We ran a mean-field microkinetic model on rev-vdW-DF2 (worse than guessing on published processes) on Ir grown by thermal ALD on Ir(111) from alternating pulses of (EtCp)Ir(CO)2 and NH3 (doses: 10 Pa for 2 s then 100 Pa for 10 s, with 5 s purges) (remark: this model missed its lab check; the precursor already loosens a ligand as it lands; the model has no sink for the precursor's carbon, so any that stays limits growth; self-limited growth, with solid C favoured; growth that counts as self-limited may still rise with the dose) and found that its net growth per cycle (GPC) of Ir at 300 °C is 4.2 atoms/nm².